DFT results

Calculations on a bilayer of ZrSSe (Se-Zr-S from the bottom) on ZrSSe (S-Zr-Se from the bottom) sliding from AbC AcB to AbC BaC stacking (sites lettered from the bottom, anions in capitals) with DFT (LDA) (remark: not checked against measurements) yield a C11 (2D, monolayer) of 74.7 N/m and a C12 (2D, monolayer) of 15.0 N/m.